{"formula": "hafnon (HfO₄Si)", "case": "complex of substitutional Y on the Hf site and substitutional P on the Si site, charge -1, spin 1/2, about C1 symmetry, nucleus: O with 1 P at 1.58 Å, 1 Hf at 2.24 Å and 1 Y at 2.32 Å, 1.58 Å from the atom with the most spin", "xc": "DD-PBE0 on HSE06 geometries", "remark": "this charge is never the stable one", "isotropic ¹⁷O hyperfine constant A_iso [MHz]": -8.21, "uniaxial hyperfine constant b of the oxygen-17 nucleus (A∥ = a + 2b) [MHz]": -3.29, "electric quadrupole interaction constant eQV_zz/h of O-17 [MHz]": -5.66, "site spin magnetisation (Voronoi-cell integration) [electrons]": 0.017}
{"formula": "m-O₂Zr", "case": "substitutional Y on the Zr site, charge 0, spin 1/2, about C1 symmetry, nucleus: O with 3 Zr at 2.05 to 2.16 Å, 2.7 Å from the atom with the most spin", "xc": "HSE", "remark": "a lower, rearranged state exists", "isotropic ¹⁷O hyperfine constant A_iso [MHz]": -2.61, "uniaxial hyperfine constant b of the oxygen-17 nucleus (A∥ = a + 2b) [MHz]": -4.44, "electric quadrupole interaction constant eQV_zz/h of O-17 [MHz]": -0.49, "quadrupolar asymmetry parameter ηQ": 0.87, "site spin magnetisation (Voronoi-cell integration) [electrons]": 0.023, "site-projected net spin of s character (PAW sphere) [electrons]": 0.001}
{"formula": "C_O with added H near the a-HfO₂/a-InGa₃Zn₂O₈ interface", "case": "6.8 Å into the amorphous InGa3Zn2O8 from interface 2", "xc": "TASK", "remark": "one site in one model; a metastable level in HSE06; includes a wider rearrangement of the stack; the same calculation in HSE06 missed its lab check", "defect level (0/-1) above EV of a-InGa₃Zn₂O₈ [eV]": 1.00}
{"formula": "HfO₄Zr", "sg": "Pc, monoclinic", "case": "complex of substitutional Sr on the Hf site and substitutional Sc on the Hf site, an ordered alloy, in its lowest form at each charge", "xc": "DD-r2SCAN", "remark": "not checked against measurements", "minimum eigenvalue of the elastic dipole tensor P(q = -1), electron chemical potential at the VBM (positive for a defect that expands the host) [eV]": 13.7, "second-largest principal value of the elastic dipole tensor Pij at q = -1 with the Fermi level at the valence band edge (positive sign for expansion) [eV]": 19.6, "elastic dipole tensor, max. principal value (q = -1, EF at VBM, > 0 for expansion) [eV]": 24.7}
{"formula": "CoSi₂(111) (bare, Si-Co-Si termination)", "case": "Cl atom (in Cl5W; bonded to W, and to Si of the surface; one of 2 alike) of reacted WCl6 (split into Cl5W (on Co and Si) and Cl (on Si)), coverage 0.91 per nm²", "xc": "r2SCAN ΔSCF on r2SCAN+rVV10 geometries", "remark": "not checked against measurements; other products may be lower", "ΔBE(Cl 2p3/2) vs. Cl bonded to W in WCl₆(g) (adsorbate-free surface work function Φ added) [eV]": -1.47, "Cl 2p3/2 BE shift, initial-state part (adsorbate-free surface WF added, reference: Cl bonded to W in gas-phase WCl₆) [eV]": 0.61, "electronic relaxation part of the work-function-corrected chlorine 2p3/2 XPS shift vs. Cl attached to W in WCl₆ vapour (Φ of the adsorbate-free surface added) [eV]": -2.08}
{"formula": "N_O near the Al₂O₃/Al₀.₂₅Ga₀.₇₅N(0001) interface", "case": "4.7 Å into the amorphous Al2O3 from interface 1, the Ga face, (0001), of Al0.25Ga0.75N against Al2O3, at a site bonded to 3 Al", "xc": "HISS", "remark": "one site in one model; includes a wider rearrangement of the stack; the same calculation in HSE06 missed its lab check", "Et − Ev (+2/0), Al₀.₂₅Ga₀.₇₅N [eV]": 1.44}
{"formula": "SiHI2 adsorbed on Ru/Si-terminated CsCl-type RuSi(110) precovered with 5.1 I per nm²", "case": "0.97 nm² cell", "xc": "optB88-vdW//rev-vdW-DF2", "remark": "the same calculation in rev-vdW-DF2 missed its lab check on clean surfaces", "ΔEf (vs. HI(g), SiH₄(g), H₂(g)) [eV]": -1.91, "adsorption energy relative to that on the clean surface (positive = destabilized) [eV]": 1.53}
{"formula": "bare TiN(100)", "case": "gain peak (mostly the antisymmetric deformation of CH3 bonded to Si; the higher in wavenumber of 2 such) in the infrared difference spectrum (after less before, reacting groups only, field normal to the surface, 20 cm-1 line width) of the step SiMe3Cl → SiMe3* + Cl*, 1.2 nm² cell", "xc": "r2SCAN+rVV10", "remark": "such values missed their lab check in r2SCAN+rVV10; the product may have lower forms", "harmonic frequency [cm⁻¹]": 1466}
{"formula": "amorphous In2O3", "case": "O atom (bonded to 4 In; 2.82 Å from the defect) at interstitial H (charge -1; as a hydroxyl; nearest metals In at 2.5 Å, In at 2.7 Å, In at 2.8 Å, In at 2.9 Å and In at 2.9 Å)", "xc": "r²SCAN", "remark": "not checked against measurements; a learned potential made the glass; it may ionize in a larger cell; metals trap two of the electrons, and in HSE06 such forms are almost never as stable as charge +1; includes a lasting rearrangement of the glass; without the cell's charged background, about 0.2 eV higher per unit of positive charge; with the core hole its sign may differ", "O 1s binding energy shift in the initial-state approximation, relative to the O mean in the pristine film [eV]": 0.10, "initial-state contribution to the O 1s binding energy shift, referenced to the same atom with no defect present [eV]": -0.13}
{"formula": "θ-Al2O3", "sg": "C2/m", "case": "Ru migration by the interstitial mechanism, path: the lowest for long-range travel along one line, charge +1", "xc": "GGA-PBEsol", "remark": "the supercell may bias an open shell's anisotropy; not checked against measurements", "biaxial strain sensitivity of the activation energy for migration, (001) plane, tension positive [meV/%]": 27, "strain sensitivity of the diffusion (migration) barrier, ∂Em/∂ε, uniaxial stress along [100], tension positive [meV/%]": 35}
{"formula": "hydroxylated β-Ga2O3(010), with 5.8 terminal OH and 5.8 bridging OH per nm²", "case": "reaction O-SnMe3* + H2O → O-SnMe2(OH)* + CH4 (co-reactant's ligand exchange; following O-H* + SnMe4 → O-SnMe3* + CH4; the grafted Sn is bonded to one O of the surface), 1.37 nm² cell", "xc": "r2SCAN+rVV10", "Sn-O bond length of the newly formed bond in the product [Å]": 2.06}
{"formula": "a-InZnO (In:Zn = 5:1)", "case": "In atom (bonded to 6 O; 3.27 Å from the defect) at an O vacancy (charge +2; the missing O was bonded to 4 In; nearest metals In at 2.0 Å, In at 2.5 Å, In at 2.9 Å, In at 3.0 Å and Zn at 3.2 Å)", "xc": "LAK on r2SCAN geometries", "remark": "such values missed their lab check, which had only other elements; a learned potential made the glass; includes a lasting rearrangement of the glass", "quadrupole coupling constant C_Q of ¹¹⁵In [MHz]": 175}
{"formula": "(0001) face of hexagonal-phase La₂O₃ after hydroxylation, with OH at an areal density of 10.0 nm⁻²", "case": "surface O atom (bonded to 2 La, and to Zr of the adsorbate; 0.2 Å below the adsorbate-free surface's top heavy atom) beside the adsorbed product of the step O-Zr(NMe2)3* + H2O → O-Zr(NMe2)2(OH)* + HNMe2 (earlier: Zr(NMe2)4 binds at O-H and loses NMe2 as HNMe2), coverage 0.83 per nm²", "xc": "r2SCAN on r2SCAN+rVV10 geometries", "remark": "one of several forms of this termination; the surface is metastable, as it has a lower form; the product may have lower forms", "ground-state Bader charge of O [e]": -1.31}
{"formula": "metathesis reaction TiH₂F₂ + BH₃ → TiH₃F + BH₂F in the gas phase", "xc": "collision-limit rate theory on r2SCAN-D4//ωB97X-D3(BJ)", "remark": "not checked against measurements; no saddle was found, and the real rate may be far lower; the pair may be trapped as a complex", "log10 of an upper bound on the high-pressure-limit rate coefficient in cm³ molecule⁻¹ s⁻¹ at 100 °C": -21.8, "log10 of an upper bound on the high-pressure-limit rate coefficient in cm³ molecule⁻¹ s⁻¹ at 200 °C": -19.0, "log10 of an upper bound on the high-pressure-limit rate coefficient in cm³ molecule⁻¹ s⁻¹ at 300 °C": -17.2, "log10 of an upper bound on the high-pressure-limit rate coefficient in cm³ molecule⁻¹ s⁻¹ at 400 °C": -15.9}
{"formula": "CdMg₃Te₄", "sg": "P4̄3m, cubic", "case": "substitutional Co on the Mg site, an ordered alloy", "xc": "r2SCAN+rVV10 with HSE06 band edges", "remark": "a further charge may be stable; this method missed its lab check", "lowest charge state that is stable [e]": -1}
{"formula": "Ru", "sg": "P6₃/mmc, hexagonal", "case": "pair of substitutional molybdenum (replacing ruthenium) and interstitial hydrogen atoms, 96-site supercell, 3.57 Å apart, sharing 2 host neighbours, H beside 6 Ru", "xc": "PBEsol on rescaled r2SCAN geometries", "remark": "not checked against measurements", "binding energy Eb (positive values indicate an attractive interaction) [eV]": 0.017}
{"formula": "Ir(111) with a quarter monolayer of O adsorbed at fcc hollows in a (2×2) pattern", "case": "surface Ir atom (bonded to 9 Ir, and to Cl of the adsorbate; 1.2 Å below the adsorbate-free surface's top heavy atom; one of 3 alike) beside reacted SnCl4 (split into ClSn (on Ir) and 3 × Cl (on Ir)), coverage 0.98 per nm²", "xc": "r2SCAN on r2SCAN+rVV10 geometries", "remark": "other products may be lower", "ground-state Bader charge of Ir [e]": 0.12, "Bader charge of Ir with the core hole (hole charge included) [e]": -0.05}
{"formula": "metathesis reaction In(CH₃)₂F + Al(CH₃)₃ → In(CH₃)₃ + Al(CH₃)₂F in the gas phase", "xc": "PW6B95-D3(BJ)//ωB97X-D3(BJ)", "remark": "not checked against measurements", "molar reaction enthalpy ΔrH at T = 298 K [kJ mol⁻¹]": -79.6}
{"formula": "initially bare Al(100), then modified (added F: 0.8 per nm²)", "case": "recoil ejection of AlF from the surface, kick along the outward normal to the group AlF as a whole with ligands that it shared with its neighbours, which has 8 Al-Al and 1 F-Al bonds to the surface and whose Al lies 1.16 Å below the highest atom, 1.27 nm² cell at 0 K, one trajectory after a recoil of 3.124 eV", "xc": "r2SCAN molecular dynamics", "upward displacement of the AlF after 15.23 fs [Å]": 0.53, "upward displacement of the AlF after 30.71 fs [Å]": 1.02, "upward displacement of the AlF after 48.32 fs [Å]": 1.52, "upward displacement of the AlF after 68.95 fs [Å]": 2.04, "upward displacement of the AlF after 90.76 fs [Å]": 2.51, "upward displacement of the AlF after 121.82 fs [Å]": 3.04}
{"formula": "a-GaZnO (Ga:Zn = 5:1)", "case": "Ga atom (bonded to 4 O; 3.50 Å from the defect) at an O vacancy holding one H (charge +1; as H on metal; the missing O was bonded to 3 Ga; nearest metals Ga at 1.9 Å, Ga at 2.0 Å, Ga at 2.1 Å, Ga at 3.0 Å and Ga at 3.5 Å)", "xc": "LAK on r2SCAN geometries", "remark": "such values missed their lab check; a learned potential made the glass", "nuclear quadrupole coupling constant C_Q of ⁷¹Ga [MHz]": -18.0}
{"formula": "the gas-phase abstraction Mo(N(CH3)2)4 + CH3 → Mo(CH3NCH2)(N(CH3)2)3 + CH4", "xc": "ωB97M-V//ωB97X-D3(BJ)", "Eckart tunneling coefficient of the highest-lying transition state at 100 °C": 2.4, "Eckart tunneling coefficient of the highest-lying transition state at 200 °C": 1.7, "Eckart tunneling coefficient of the highest-lying transition state at 300 °C": 1.5, "Eckart tunneling coefficient of the highest-lying transition state at 400 °C": 1.3}
{"formula": "CCHCHCHCO* → CCHCHCHC* + O* on Pt(111)", "xc": "harmonic transition-state theory on rev-vdW-DF2", "remark": "this method missed its lab check on barriers", "log10 of the rate constant of the forward reaction in s⁻¹ at 200 °C": -10.4, "log10 of the rate constant of the forward reaction in s⁻¹ at 300 °C": -6.3, "log10 of the rate constant of the forward reaction in s⁻¹ at 400 °C": -3.4, "log10 of the reverse rate coefficient in s⁻¹ per surface site at 300 °C, for unit coverages of the reacting species": -1.5}
{"formula": "alpha-quartz SiO2", "sg": "P3221", "case": "Ga on Si's site next to interstitial Li, charge +1, spin 1/2, about C1 symmetry, nucleus: Ga with 4 O at 1.74 to 1.93 Å and 1 Li at 2.63 Å, part of the defect, 1.93 Å from the atom with the most spin", "xc": "HSE", "remark": "HSE06, which gave the structure, may spread the hole too far", "⁶⁹Ga nuclear quadrupole coupling eQV_zz/h [MHz]": -44.4, "quadrupolar asymmetry parameter ηQ": 0.78, "site spin magnetisation (Voronoi-cell integration) [electrons]": -0.005, "site-projected net spin of s character (PAW sphere) [electrons]": -0.004, "spin-up minus spin-down p occupation in the atom's PAW sphere [electrons]": -0.009, "d contribution to the site's PAW-sphere spin magnetisation [electrons]": 0.004}
{"formula": "formation of IrH(CH₂CHCH₂)(CH₃O)(CO)₂ from Ir(CH₂CHCH₂)(CO)₂ and CH₃OH by gas-phase oxidative addition", "xc": "ωB97X-D3(BJ)", "Hirshfeld charge q_Ir in reactant 1 [e]": 0.00, "separation between the O and H atoms of the second reactant's reacting bond [Å]": 0.96, "Mayer bond order of the reacting O-H bond in the second reactant": 0.98, "net atomic charge of O in the second reactant from Hirshfeld analysis [e]": -0.26}
{"formula": "a single Ag adatom at a B step (with a triangular microfacet) of Os(0001)", "xc": "transition-state theory on r2SCAN+rVV10", "remark": "this method missed its lab check on barriers", "per-path rate constant for interlayer hopping down the step at 25 °C [s⁻¹]": 27000, "per-path rate constant for interlayer hopping down the step at 100 °C [s⁻¹]": 930000, "per-path rate constant for interlayer hopping down the step at 250 °C [s⁻¹]": 5.2e+07, "per-path rate constant for interlayer hopping down the step at 400 °C [s⁻¹]": 4.8e+08}
{"formula": "TaBr/Al₃Ta(110) (Al-terminated, Al precoverage 6.5 nm⁻²)", "case": "1.4 nm² cell", "xc": "optB88-vdW//rev-vdW-DF2", "remark": "the same calculation in rev-vdW-DF2 missed its lab check on clean surfaces", "formation energy relative to Ta(s), HBr(g) and H₂(g) [eV]": -0.90, "adsorption energy relative to that on the clean surface (positive = destabilized) [eV]": -0.53}
{"formula": "Si2N2O", "sg": "Cmc21", "case": "V migration by the interstitial mechanism, path: the lowest for long-range travel along one line, charge +2", "xc": "HSE", "remark": "a rival form or path lies close; not checked against measurements", "ΔVm (> 0 if the migration barrier rises under compression) [Å3]": 7.0}
{"formula": "MgO", "case": "complex of substitutional Sc on the Mg site and substitutional Ga on the Mg site, charge -1, spin 1/2, about C2v symmetry, nucleus: O with 5 Mg at 2.03 to 2.13 Å and 1 Sc at 2.20 Å, 2.2 Å from the atom with the most spin, mean of 2 alike", "xc": "DD-PBE0 on HSE06 geometries", "remark": "the sign means little, as η is near 1", "electric quadrupole interaction constant eQV_zz/h of O-17 [MHz]": -0.77}
{"formula": "amorphous In-Zn oxide (In:Zn = 2:1)", "case": "Zn atom (bonded to 5 O at 1.97 to 2.19 Å), defect-free, quenched sample 5", "xc": "HSE06 on r2SCAN geometries", "remark": "such values missed their lab check; a learned potential made the glass; the sign means little, as η is near 1", "electric quadrupole interaction constant C_Q(⁶⁷Zn) [MHz]": -14.9}
{"formula": "reaction Rh(acac)(cod)(g) + 1/2 CH3OH(g) → Rh(s) + cod(g) + Hacac(g) + 1/2 HCHO(g)", "case": "Hacac: acetylacetone (enol), acac: acetylacetonate, cod: 1,5-cyclooctadiene", "xc": "ωB97M(2) with measured sublimation enthalpies", "remark": "the same calculation in ωB97M-V missed its lab check", "reaction enthalpy at 298 K [eV]": 0.58}
{"formula": "amorphous In-Ga-Zn oxide (In:Ga:Zn = 1:4:1)", "case": "O atom (bonded to 2 Ga and 1 Zn at 1.82 to 1.95 Å), defect-free, quenched sample 4", "xc": "r²SCAN", "remark": "such values missed their lab check; a learned potential made the glass", "¹⁷O quadrupole coupling C_Q (eQV_zz/h) [MHz]": 4.71, "ηQ": 0.40}
{"formula": "the reaction SiH(CH3)3* → Si(CH3)3* + H* on Mo(110) precovered with 5.3 Br per nm²", "case": "1.12 nm² cell", "xc": "optB88-vdW//rev-vdW-DF2", "remark": "the same calculation in rev-vdW-DF2 missed its lab check on clean surfaces' barriers; the layer rearranges into a higher form than its reference, and a lower one may exist; any barrier to entering the layer is left out", "transition-state energy relative to the gas-phase reactant [eV]": -0.30}